Calculated properties

SnP2N4(110) (Cmm2) (half a layer of Sn2N4 termination above 2 N, from the bulk band edges) was studied in r²SCAN, where its ionisation energy equals 6.51 eV.